First-principles data

When an F atom (in F5W; bonded to W, and to Si of the surface) of reacted WF6 (split into F5W (on Ge and Si) and F (on Si)) on (100)-oriented Si0.5Ge0.5 with a bare surface (tilted dimers, p(2×2) superstructure) (adsorbed at a surface density of 0.82 × 10¹⁴ per cm²) is calculated with r²SCAN ΔSCF on r²SCAN+rVV10 geometries (remark: not checked against measurements; one random arrangement of the alloy; other products may be lower; less sure, as electrons probably drifted into a level that the hole pulls down), the F 1s XPS chemical shift referenced to the F atom bonded to W in the free WF6 molecule is -2.32 eV and the screening contribution to the F 1s binding energy shift with respect to F bound to W in gaseous WF6 is -2.07 eV.
When the intermediate state of parallel-stacked bilayer GaS midway between the AbbA BccB and AbbA CaaC configurations (-2% equibiaxial strain, bottom-up stacking notation, uppercase anions) is calculated with r²SCAN+rVV10 (remark: not checked against measurements), the total energy relative to the AbbA BccB-stacked bilayer is 11.73 meV per unit cell and the interlayer distance between facing atomic planes is 3.320 Å.
We ran hybrid DFT (HSE06) on N_O defect near the interface between amorphous HfO2 and the amorphous InGaZn4O7 beneath it (distance to interface 2 = 1.7 Å, in a-HfO2, Hf coordination number 3) (remark: one site in one model; one charge is only metastable; this method missed its lab check) and found that its (+1/0) charge transition level above the a-InGaZn4O7 VBM is 2.59 eV, its thermodynamic transition level (+1/0), energy below the conduction band minimum of amorphous InGaZn4O7 is -0.12 eV, its (+1/0) charge transition level above the a-HfO2 VBM is 2.56 eV and its thermodynamic transition level (+1/0), energy below the conduction band minimum of amorphous HfO2 is 2.99 eV.
We ran r²SCAN+rVV10 on the etch step (*Ge)3GeBr + HCl(g) → (*Ge)2GeBrCl + *GeH (HCl breaking the Ge-Ge back bond) on Ge(111):H with one H per top Ge (A = 1.25 nm² per surface cell) and found that its Ge-Cl distance of the newly formed bond in the product is 2.20 Å and its Ge-H distance of the newly formed bond in the product is 1.55 Å.
When an unsupported nanowire of diameter 0.84 nm with its axis along [001], made of ZrSi2 (Cmcm) (Zr4Si8 per period, 12 atoms in total) is calculated with DFT (r2SCAN) (remark: magnetic here, unlike the bulk, perhaps spuriously), the average change in bond distances from the unrelaxed bulk cut to the optimized geometry is -1.8 % and the maximum wire width measured from nucleus to nucleus is 7.2 Å.
When Hf0.5Zr0.5O2 (Pca2₁) doped with Sn at 6.25% of the cation sublattice (film constrained in plane to the (111) net of the polar phase, biaxially strained by +2%, own lowest-energy orientation, alloy modeled by one Hf15Zr15Sn2O64 SQS) is calculated with r²SCAN+rVV10 (remark: not checked against measurements), the smallest pseudocubic lattice constant is 5.073 Å, the bpc (apc ≤ bpc ≤ cpc) is 5.095 Å and the longest pseudocubic axis is 5.316 Å.
We ran PBEsol + Landauer transport on P-decorated Σ11 (332)[1-10] STGB of FCC Cu (Cu-site substitution, solute areal density 0.83 nm⁻²) (remark: the same calculation in r2SCAN missed its lab check on pure metals' clean boundaries; may not be converged) and found that its increase in resistance-area product over the clean boundary is 0.057 fΩ m², its AR is 0.239 fΩ m², its mean electron reflection probability is 21.1 % and its Landauer conductance per unit cross-sectional area is 0.8846 ×10¹⁵ S/m².
We ran r²SCAN+rVV10 on a shorted capacitor of tetragonal (P4mm) BaTiO3 (001) on SrO-ended SrRuO3(001) and under Ag(001) (17 cation planes thick, ending in TiO2, cubic perovskite SrRuO3 and fcc Ag strained to fit the film, abrupt single-domain model, polarized away from the top interface, reached by spontaneous reversal from the opposite polarity) (remark: the same calculation in HSE06 missed its lab check; sensitive to spin; carriers spilled into the film in r2SCAN+rVV10, so barriers and fields reflect a pinned band edge, not the interface) and found that its electron barrier height for polarization directed away from the interface is -0.03 eV, its conduction-band offset from the electrode Fermi level (P toward the interface) is 0.14 eV, its p-type SBH (polarization away from the interface) is 2.25 eV and its hole SBH at the interface on the head side of the polarization vector is 2.09 eV.
When an ordered monolayer of the aminosilane C15H35NOSi (O-H* + R-SiMe2(NMe2) → O-SiMe2R* + HNMe2, R = 11-hydroxyundecyl) on hydroxylated (0001) surface of α-Al2O3 with a bridging OH coverage of 15.3 per nm² (surface density 2.04 molecules per nm², 2 in each cell) is calculated with rev-vdW-DF2 (remark: this kind of calculation missed its lab check; such changes were mostly too negative), the WF shift vs. uncoated substrate (flat-band vacuum-level step) is 0.16 eV.
When the band of the C-H stretch of CH3 bonded to N (the lower in wavenumber of 2 such; one mode per cell) at the reacting site after the step SiMe3(NMe2) → SiMe3* + NMe2* on bare (110) surface of InP (A_cell = 1.5 nm²) is calculated with DFT-PBEsol (remark: not checked against measurements; the product may have lower forms; rough, from few k-points), the in-plane IR intensity per cell (x + y) is 210 km/mol.
When the reaction Ga* + Cl* + HCOOH(g) → Ga(HCOO)* + HCl(g) at a top Ga atom (originally bonded to 3 N and 2 Cl) on GaN(0001) with 0.75 ML Cl (relative to top-layer Ga) (A = 1.05 nm² per surface cell) is calculated with ωB97M-V//r²SCAN+rVV10 (remark: not checked against measurements; the polar slab has an unscreened field), the ΔE of ligand uptake is -0.71 eV.
When N_O-F complex near the a-Al2O3/a-InGaZnO4 interface (6.5 Å from interface 1 on the amorphous InGaZnO4 side) is calculated with hybrid DFT (HSE06) (remark: one site in one model), the max. Hirshfeld spin per atom (N, q = +1) is 0.57 Bohr magnetons.
We ran r²SCAN+rVV10 on an α-In2Se3-type monolayer of Al2SeTe2 (Se-Al-Te-Al-Te from the bottom) (the polar form is the one with its fourfold metal below, uniform polarization reversal at fixed lattice, starting with the fourfold metal below and sixfold above, s is the path length over all atoms) (remark: not checked against measurements) and found that its relative energy ΔE at path coordinate s = 0.37 Å is 10.0 meV per 5-atom cell, its relative energy ΔE at path coordinate s = 0.75 Å is 33.4 meV per 5-atom cell, its relative energy ΔE at path coordinate s = 1.27 Å is 71.8 meV per 5-atom cell, its relative energy ΔE at path coordinate s = 1.63 Å is 92.9 meV per 5-atom cell, its relative energy ΔE at path coordinate s = 2.03 Å is 103.3 meV per 5-atom cell and its relative energy ΔE at path coordinate s = 2.52 Å is 125.4 meV per 5-atom cell.
We ran harmonic transition-state theory on RPBE//rev-vdW-DF2 on CH3C(CH3)NCH(ads) → CH3C(CH3)N(ads) + CH(ads) on NiAl(100) with Al termination (remark: a structure isn't fully relaxed) and found that its log10 of the forward rate coefficient in s⁻¹ at 200 °C is 4.1, its log10 of the forward rate coefficient in s⁻¹ at 300 °C is 5.9, its log10 of the forward rate coefficient in s⁻¹ at 400 °C is 7.1 and its log10(k_rev/s⁻¹) at 300 °C, per site at unit coverages is -5.5.
When the (22-47) twin grain boundary in WC-structured TaN is calculated with DFT (r2SCAN) (remark: not checked against measurements; a lower structure may exist), the GB energy is 3.047 J/m².
When a Ga atom (bonded to 4 O at 1.85 to 1.92 Å) in non-crystalline Ga2O3 (pristine structure from quench run 6) is calculated with LAK on r²SCAN geometries (remark: such values missed their lab check; a learned potential made the glass), the C_Q(⁷¹Ga) is 7.6 MHz.
When the reaction of OH⁻ with the SiGe oxide model cluster Ge(OH)3-OSiH3 in water that breaks the Ge–O bond (1 further explicit water, etchant at 1 mol/L, associative path) is calculated with ωB97M-V/SMD//B3LYP-D4 (remark: this method missed its lab check; with so few waters the separated reactants lie too high, so the etchant seems too reactive), the E_elec(RC) rel. to isolated reactants is -89.8 kJ mol⁻¹, the electronic energy change from the isolated reactants to the first TS (germanium–oxygen bond formation and 2 hydrogen transfers) is -57.0 kJ mol⁻¹, the ΔE_elec of the intermediate (adduct) vs. separated reactants is -116.8 kJ mol⁻¹, the electronic energy of TS2 (Ge-O bond cleavage) relative to the separated reactants is -84.3 kJ mol⁻¹ and the electronic energy change from the isolated reactants to the product complex is -91.4 kJ mol⁻¹.
We ran HSE06 ΔSCF on r²SCAN+rVV10 geometries on a Mo atom (in a molecule with no bond to the surface; bonded to 6 C) of intact adsorbed Mo(CO)6 on OH-terminated amorphous HfO2 (6.7 OH nm⁻²) (adsorbed at a surface density of 0.84 × 10¹⁴ per cm²) (remark: its lab check passed, but had no case like this; one small patch, and a learned potential made the glass; its calibration, in a metal, may not carry over; less sure for a transition metal in a compound) and found that its Mo 3d5/2 core-level binding energy (CLBE, from the surface's pre-adsorption vacuum level, aligned to one measured peak) is 234.02 eV.
We ran transition-state theory on rev-vdW-DF2//r²SCAN+rVV10 on the reaction H(g) + CH3* → CH4(g) (abstraction by a radical) at a surface Si atom at a step's edge on otherwise H-covered 4H-SiC(000-1) with bilayer steps (a neighbouring Si bears H, 2.62 nm² cell) (remark: r2SCAN+rVV10 missed its lab check on barriers) and found that its log10 of the reaction rate per free site in s⁻¹ from the gas at 1 Torr and 1100 °C is 3.3, its log10 of the reaction rate per free site in s⁻¹ from the gas at 1 Torr and 1350 °C is 3.6 and its log10 of the reaction rate per free site in s⁻¹ from the gas at 1 Torr and 1600 °C is 3.9.
We ran optB88-vdW//rev-vdW-DF2 on the reaction CH3OH* → CH3O* + H* on Rh(100) (remark: the same calculation in rev-vdW-DF2 missed its lab check) and found that its forward barrier Ea,fwd, referenced to the adsorbed reactant is 0.52 eV and its apparent activation barrier, referenced to the gas-phase reactant is -0.19 eV.
We ran LAK with a full core hole on r²SCAN geometries on an O atom (neighbours Ga at 1.91 Å (which has 5 O), Zn at 2.07 Å (4 O), Zn at 2.08 Å (5 O), In at 2.31 Å (6 O), In at 2.43 Å (6 O)) in amorphous oxide with a metal composition of In:Ga:Zn = 2:1:3 (defect-free cell from quench 6, reconstructed into a lower-energy geometry, 1 eV spectral smearing, energy scale anchored to the experimental peak of ZnO) (remark: not checked against measurements; a learned potential made the glass) and found that its O K-edge σ_abs at peak 1 of 4 is 0.81 Mb, its absolute height of the 2nd of 4 peaks in the oxygen K-edge absorption spectrum is 0.74 Mb, its peak absorption cross section σ_peak at the oxygen K edge (3rd peak out of 4) is 0.74 Mb and its O K-edge XAS intensity at the top of peak 4 of 4 (as a cross section) is 0.74 Mb.
We ran rev-vdW-DF2 on SiH3Cl adsorbed on Ru/Si-terminated CsCl-type RuSi(110) precovered with 13.4 O per nm² (0.97 nm² cell) (remark: this method missed its lab check on clean surfaces; the surface itself rearranges; the layer rearranges into a lower form than its reference; it may split as it lands; an adsorbed state may be short-lived; the layer has a lower arrangement that the search missed; may include a further rebuilding of the surface; it binds differently on the clean surface) and found that its E_ads − E_ads(clean surface), positive if weaker is 1.34 eV.
When interstitial O in amorphous In-Zn-O with an In/Zn atomic ratio of 5/1 (site where it relaxes to a peroxide ion at charge 0, O bonded to Zn (2.02 Å), Zn (2.04 Å), In (2.26 Å) and its partner O to In (2.14 Å), In (2.15 Å)) is calculated with DD-PBE0 (remark: a learned potential made the glass; not checked against measurements, and a related check on crystals missed; one site in one model; includes a lasting rearrangement of the glass), the charge-state transition level (0/2−) under the CBM is 0.80 eV and the charge-state transition level (0/2−) referenced to the VBM is 1.74 eV.
When In on Hf's site near the interface of amorphous HfO2 on amorphous InGaZnO4 (5.7 Å into the amorphous HfO2 from interface 1, at a site bonded to 7 O) is calculated with HISS (remark: one site in one model; a metastable level in HSE06; the same calculation in HSE06 missed its lab check), the (0/-1) charge transition level above the a-InGaZnO4 VBM is 1.60 eV.
When a near-interface V_C at SiO2/4H-SiC(11-20) (4-fold Si-coordinated site in 4H-SiC, 2.3 Å away from interface 1) is calculated with hybrid DFT (HSE06) (remark: one site in one model; involves a charge that breaks a bond of the interface's own; this method missed its lab check), the optical transition level for charge -1 → -2 above EV of 4H-SiC is 3.52 eV, the Franck-Condon shift in the final state of the -1 → -2 charge transition is 0.42 eV, the optical transition level for charge -2 → -1 above EV of 4H-SiC is 2.58 eV, the Franck-Condon shift in the final state of the -2 → -1 charge transition is 0.52 eV and the ΔQ (-1/-2) is 1.7 amu^½ Å.
When an I atom (in H2ISi; bonded to Si, and to Si of the surface) of reacted SiH2I2 (split into H2ISi (on N and Si) and I (on Si)) on clean β-Si3N4(0001) surface (adsorbed at a surface density of 0.67 × 10¹⁴ per cm²) is calculated with HSE06 ΔSCF on r²SCAN+rVV10 geometries (remark: not checked against measurements; the surface is metastable, as it has a lower form; other products may be lower), the I 3d5/2 XPS chemical shift referenced to the I atom bonded to Si in the free SiH2I2 molecule is -0.06 eV.
We ran r²SCAN with HSE06 band edges on Rh on Mg's site in MgAl2O4 spinel (Fd-3m) (remark: less sure for a partly filled d or f shell; the host's gap may be too narrow) and found that its charge-state transition level (2+/+) referenced to the VBM is 1.60 eV, its charge-state transition level (2+/+) under the CBM is 5.58 eV, its charge-state transition level (+/0) referenced to the VBM is 2.49 eV, its charge-state transition level (+/0) under the CBM is 4.69 eV, its charge-state transition level (0/−) referenced to the VBM is 5.48 eV and its charge-state transition level (0/−) under the CBM is 1.70 eV.
When (0001)-oriented wurtzite Al0.67Sc0.33N between short-circuited titanium-terminated TiN(111) electrodes (8 cation planes thick, ordered alloy with zigzag chains of the rarer cation, rock-salt TiN strained to fit the film, abrupt single-domain model, polarized from bottom to top, with one N moved from the film's outermost layer into the electrode at the top interface, one per 55 Å², neutral cell) is calculated with PBEsol on r²SCAN+rVV10 geometries (remark: not checked against measurements; the electrode is strained by up to 5.6%), the energy to transfer that N atom into the electrode is 7.99 eV.
When interstitial H near the Al2O3/In-terminated InP(001) interface (0.3 Å into the InP from interface 2, the lower cation-terminated (001) face of InP against Al2O3, bonded to 1 O at charge +1, bonded to 1 O at charge -1) is calculated with hybrid DFT (HSE06) (remark: one site in one model; one charge is only metastable; includes a wider rearrangement of the stack; the H stays a proton, with its electrons on the stack's own atoms; not converged with the cell's size; this method missed its lab check), the (0/-1) charge transition level above the VBM of InP is 1.72 eV, the depth of the (0/-1) level below the InP conduction band minimum is -0.40 eV, the (0/-1) charge transition level above the a-Al2O3 VBM is 3.03 eV and the thermodynamic transition level (0/-1), energy below the conduction band minimum of amorphous Al2O3 is 2.41 eV.
When a 180°-rotated ZnBr2 homobilayer of CdI2 type in the AbC AcB stacking (site letters run upward through the stack, cations lowercase and anions uppercase) is calculated with HSE06 on r²SCAN+rVV10 geometries (remark: not checked against measurements), the vacuum-aligned VBM (top-side vacuum, at fractional distance 0.24 from Γ to M) is -7.775 eV, the fraction of the VBM state localized on layer 1 from the bottom is 51 %, the fraction of the VBM state localized on layer 2 from the bottom is 49 %, the E_CBM(M) − E_vac (top side) is -3.075 eV, the projected weight of the lowest-energy conduction band state on layer 1 from the bottom is 43 % and the projected weight of the lowest-energy conduction band state on layer 2 from the bottom is 57 %.
We ran ωB97M-V/SMD//B3LYP-D4 on the aqueous cleavage of the Si-N bond of Si(SiH3)(NH2)2-NHSiH3 (a cluster model of silicon-rich nitride) by HF with H3O⁺ (3 additional explicit water molecules, 1 M preassociated etchant, alternative associative pathway, not the lowest path found) (remark: this method missed its lab check; rough, as a constrained structure stands in for a saddle; ωB97M-V's Si-N barriers are far below those from measured etch rates) and found that its overall free-energy barrier ΔG‡ (25 °C, largest climb from the reactants or any earlier minimum) is 46.4 kJ mol⁻¹.
When a vacancy–Sc defect pair (VMg–ScMg) in B1 MgO (charge 0, spin 1/2, about Cs symmetry, nucleus: O with 6 Mg at 2.08 to 2.14 Å, 2.93 Å from the atom with the most spin) is calculated with hybrid DFT (HSE06) (remark: HSE06, which gave the structure, may spread the hole too far), the integrated p spin density inside the atomic PAW sphere is 0.027 electrons.